We ran the relaxation of a second structure type (r2SCAN+rVV10) on MgTe (magnesium telluride) (P4/nmm, no. 129) and found that its computed Kohn–Sham gap of the rocksalt phase is 0.98 eV.